Computed values

ωB97X-D3(BJ) predicts that the gas-phase protolysis Al(C2H5)3 + CH3C(O)OH → Al(CH3C(O)O)(C2H5)2 + C2H6 has a distance between the Al and C atoms of the reacting bond in the first reactant of 1.96 Å, a Mayer bond order of the reacting Al-C bond in the first reactant of 1.03, an Al Hirshfeld charge (first reactant) of 0.57 e, a R_H–O (reacting bond in reactant 2) of 0.97 Å and a MBO of the reacting H–O bond in reactant 2 of 0.95. ωB97X-D3(BJ) predicts that the transition state of the gas-phase ligand exchange TaH3Cp2 + Al(CH3)3 → TaH3(CH3)Cp + Al(CH3)2Cp (singlet path) has an Al···C separation in the nascent bond of 2.53 Å and a Mayer bond order (MBO) of the Al–C bond being formed of 0.25. ωB97X-D3(BJ) gives the transition state of the gas-phase ligand exchange NbCp(CO)4 + Al(CH3)3 → Nb(CH3)(CO)4 + Al(CH3)2Cp (singlet path) an Al···C separation in the nascent bond of 2.29 Å and a Mayer bond order (MBO) of the Al–C bond being formed of 1.93. ωB97X-D3(BJ) predicts that the gas-phase ligand exchange SnH3(CH3) + AlH3 → SnH4 + AlH2(CH3) has an Al-C bond length in the second product (bond formed by the reaction) of 1.95 Å, a second-product Mayer bond order for the newly created Al–C bond of 1.07 and a Hirshfeld charge at the Al center of the second product of 0.52 e. ωB97X-D3(BJ) gives an intermediate of the gas-phase ligand exchange Ir(EtCp)(CO)2 + AlH3 → IrH(CO)2 + AlH2(EtCp) (singlet, with both the old and the new bonds) a r_Al–C (bond formed during the reaction) of 2.17 Å and a Mayer bond order (MBO) of the Al–C bond created during the reaction of 0.82. ωB97X-D3(BJ) gives the product complex of the gas-phase ligand exchange Ru(CH3)Cp(CO)2 + AlCl3 → RuCpCl(CO)2 + Al(CH3)Cl2 (singlet) a r_Al–C (bond formed during the reaction) of 1.95 Å and a Mayer bond order (MBO) of the Al–C bond created during the reaction of 1.07. ωB97X-D3(BJ) gives the transition state for the gas-phase ligand-exchange reaction SnH2(CH3)2 + AlH3 → SnH3(CH3) + AlH2(CH3) (singlet path) an Al···C separation in the nascent bond of 2.09 Å and a Mayer bond order (MBO) of the Al–C bond being formed of 0.67. ωB97X-V predicts that the transition state of the gas-phase ligand exchange CoCp2 + Al(CH3)3 → Co(CH3)Cp + Al(CH3)2Cp (doublet path, step 2 of 2) (remark: spin-contaminated) has a r_Al–C (bond formed during the reaction) of 2.08 Å and a Mayer bond order (MBO) of the Al–C bond created during the reaction of 0.86. ωB97X-D3(BJ) gives the transition state of the gas-phase ligand exchange MoCp2Cl2 + AlCl3 → MoCpCl3 + AlCpCl2 (singlet path, step 1 of 2) (remark: spin-contaminated) a r_Al–C (bond formed during the reaction) of 2.03 Å and a Mayer bond order (MBO) of the Al–C bond created during the reaction of 0.70.